Computed values

Zn₂V₃TaC₂ in P3m1 was studied in DFT (PBEsol), where its atomic volume equals 12.3 Å^3/atom.